Compound	System	Theory	Remark	Result
hydroxylated monoclinic ZrO2(-111), with 4.5 bridging OH per nm²	band of the bend of OH bonded to Hf and Zr (the highest in wavenumber of 3 such; one mode per cell) at the reacting site after the step O-H* + HfCl4 → O-HfCl3* + HCl, 1.3 nm² cell	rev-vdW-DF2	not checked against measurements; the product may have lower forms	infrared intensity per cell for polarization perpendicular to the surface 48 km/mol
otherwise H-covered 4H-SiC(11-20)	band of the bend of SiH bonded to three C (mixed with the motion of the slab's own bonds; skeletal bend at C bonded to four Si; the 3rd highest in wavenumber of 3 such; one mode per cell) at the reacting site after the step SiH4(g) → SiH3* + H* (at two bonded surface atoms (bare Si and bare C)), 1.1 nm² cell	GGA-PBEsol	not checked against measurements; the product may have lower forms; less sure, as it couples to atoms that were held; rough, from few k-points	in-plane IR intensity per cell (x + y) 350 km/mol
Ge(100)-(2×1) with 0.5 ML OH and 0.5 ML H (one of each on every dimer, OH all on one side of the row)	band of the scissor of CH2 bonded to C and N (mixed with the antisymmetric deformation of CH3 bonded to C; antisymmetric deformation of CH3 bonded to N; 3 modes per cell) at the reacting site after the step O-H* + Hf(NEtMe)4 → O-Hf(NEtMe)3* + HNEtMe, cell area 1.3 nm²	GGA-PBEsol	not checked against measurements; the product may have lower forms; rough, from few k-points	in-plane IR intensity per cell (x + y) 14 km/mol
α-cristobalite SiO2(101) surface with 4.9 single silanol groups per nm²	band of the bend of OH bonded to Si (the 2nd highest in wavenumber of 3 such; one mode per cell) at the reacting site after the step O-H* + Si(nPr)(OMe)3 → O-Si(nPr)(OMe)2* + MeOH, cell area 1.6 nm²	GGA-PBEsol	not checked against measurements; the product may have lower forms; rough, from few k-points	in-plane IR intensity per cell (x + y) 73 km/mol
H-terminated Si0.5Ge0.5(100)-(2×1) (one H per dimer atom)	band of the Ge-H stretch of GeH bonded to two Ge and Si (one mode per cell), cell area 1.2 nm²	rev-vdW-DF2	not checked against measurements; one random arrangement of the alloy	infrared intensity per cell for polarization perpendicular to the surface 13 km/mol
Si(001)-2×1 with all other surface sites capped by H	band of the rock of SiH3 bonded to Ge (2 modes per cell) at the reacting site after the step Si2H6(g) → SiH3* + SiH3* (at the two atoms of one dimer (bare Si and bare Ge)), cell area 2.4 nm²	GGA-PBEsol	not checked against measurements; the product may have lower forms	infrared intensity per cell for polarization perpendicular to the surface 0.0 km/mol
hydroxylated α-Al2O3(0001) with a bridging OH density of 15.3 nm⁻²	band of the O-H stretch of hydrogen-bonded OH bonded to two Al (the 3rd highest in wavenumber of 3 such; one mode per cell) at the reacting site after the step O-H* + MoF6 → O-MoF5* + HF, cell area 1.4 nm²	rev-vdW-DF2	not checked against measurements; the product may have lower forms	infrared intensity per cell for polarization perpendicular to the surface 6.3 km/mol
β-phase Si3N4 (0001) surface with areal densities of 6.0 NH2/nm² and 6.0 NH/nm²	band of the bend of NH bonded to two Si (one mode per cell) at the reacting site after the step N-H* + Hf(OMe)4 → N-Hf(OMe)3* + MeOH, cell area 1.5 nm²	GGA-PBEsol	not checked against measurements; the product may have lower forms	infrared intensity per cell for polarization perpendicular to the surface 20 km/mol
clean AlAs(110)	band of the rock of CH3 bonded to C (the highest in wavenumber of 3 such; one mode per cell) at the reacting site after the step AsH2C(CH3)3(g) → AsHC(CH3)3* + H* (at two bonded surface atoms (bare Al and bare As)), 1.4 nm² cell	r2SCAN+rVV10	not checked against measurements; the product may have lower forms	infrared intensity per cell for polarization perpendicular to the surface 18 km/mol
bare Mo(110) surface	band of the up-and-down vibration of H bonded to three Mo (mixed with the in-plane vibration of H bonded to three Mo; one mode per cell) at the reacting site before the step Cl* + H* → HCl (earlier: HCl dissociates at a bond to H), cell area 1.1 nm²	GGA-PBEsol	not checked against measurements	infrared intensity per cell for polarization perpendicular to the surface 0.2 km/mol
hydroxylated wurtzite ZnO(10-10) slab bearing 3.0 terminal OH groups, 3.0 bridging OH groups and 3.0 H2O molecules per square nanometer	band of the Zn-O stretch of OH bonded to Zn (mixed with the torsion of OH bonded to Zn; 4 modes per cell), cell area 1.3 nm²	GGA-PBEsol	not checked against measurements	infrared intensity per cell for polarization perpendicular to the surface 50 km/mol
clean GaN(10-10)	band of the bend of NH bonded to three Ga (2 modes per cell) at the reacting site after the step H2O(g) → OH* + H* (at two bonded surface atoms (bare Ga and bare N)), 1.3 nm² cell	GGA-PBEsol	not checked against measurements; the product may have lower forms; rough, from few k-points	in-plane IR intensity per cell (x + y) 210 km/mol